First-principles data

HAlSeO$_{5}$ (space group C2/c) by r²SCAN => formation energy per atom -1.61 eV atom⁻¹
TiHf$_{2}$Se$_{6}$ (space group P$\bar{3}$1m), 2D slab, layer count 1 by r2SCAN+rVV10 (remark: doubtful: it includes the strain energy of another functional's geometry) => formation energy per atom -1.38 eV atom⁻¹
Au8Ag3 (space group C2/m) by PET-OMat-S (machine-learned potential) => formation energy per atom -0.06 eV atom⁻¹
Ni$_{4}$Ru (space group I4/m) by r²SCAN => formation energy per atom 0.11 eV atom⁻¹
Ga$_{4}$WCrTi$_{4}$ (space group P4/m) by MACE-MPA-0 (machine-learned potential) => formation energy per atom -0.31 eV atom⁻¹
KMnSbI6 (space group P312) by DFT-LDA (remark: doubtful: it includes the strain energy of another functional's geometry) => formation energy per atom -0.91 eV atom⁻¹
Ti3WAl2C2 (space group P3m1) by GGA-PBEsol => formation energy per atom -0.65 eV atom⁻¹
Ir$_{2}$MgO$_{6}$ (space group P4$_{2}$/mnm) by r²SCAN => formation energy per atom -1.34 eV atom⁻¹
ZrSr$_{5}$BaO$_{8}$ (space group Immm) by r²SCAN => formation energy per atom -3.16 eV atom⁻¹
Ir$_{2}$BaBAs (space group I4mm) by PET-OMAD-S (machine-learned potential) => formation energy per atom -0.54 eV atom⁻¹
CuAuSrGe$_{2}$ (space group I$\bar{4}$m2) by mBEEF (remark: doubtful: it includes the strain energy of another functional's geometry) => formation energy per atom -0.51 eV atom⁻¹
PbAlLaGe (space group P3m1) by HSE => formation energy per atom -0.39 eV atom⁻¹
SnAg$_{2}$Pd$_{3}$ (space group Cmmm) by optB86b-vdW (remark: doubtful: it includes the strain energy of another functional's geometry) => formation energy per atom -0.29 eV atom⁻¹
ordered Mg$_{0.8}$Zn$_{0.2}$Y (space group P4/mmm) by vdW-DF3-opt1 (remark: doubtful: it includes the strain energy of another functional's geometry) => formation energy per atom -0.14 eV atom⁻¹
ZrMoSi (space group Pnma) by HSE (remark: doubtful: it includes the strain energy of another functional's geometry) => formation energy per atom -0.81 eV atom⁻¹
Ba2Hf3O8 (space group C2/m) by TM (remark: doubtful: it includes the strain energy of another functional's geometry) => formation energy per atom -3.43 eV atom⁻¹